Computed values

Crystal	Case	Theory	Remark	Result
m-HfO2 (-111) slab in vacuum (P21/c, 6 cation layers)	2 H2O per face per 44 Å² cell, with 2 Y substituting Hf and 1 O vacancy in the same cell, dopants in the central layers	LDA on r2SCAN+rVV10 geometries	not checked against measurements	solution energy (taking up bixbyite Y2O3 and giving off monoclinic HfO2) 0.704 eV per Y
a free-standing (111) film of 6 cation layers cut from polar orthorhombic (Pca21) ZrO2	polar axis c, 1×2 cell, with 2 × (OH⁻ added on the positive face and H⁺ added on the negative face), doped with 2 Y for Zr and 1 O vacancy per 92 Å² cell, dopants in the middle layers	one-shot HSE06 on r2SCAN+rVV10 orbitals and geometries	not checked against measurements	solution energy (taking up bixbyite Y2O3 and giving off monoclinic ZrO2) 0.487 eV per Y